La₂Co₂SiGeP₂ (P2₁/m), non-spin-polarized; DFT (PBEsol); unit-cell parameter a: 8.078 angstrom; b: 4.037 angstrom; lattice constant c: 9.105 angstrom; density: 6.244 g/cm^3; average nearest-neighbor distance: 2.441 angstrom
LaFeIrSn₂ (I4̄m2); vdW-DF-cx (remark: not the ground state); magnetic moment: 0.46 Bohr magnetons per atom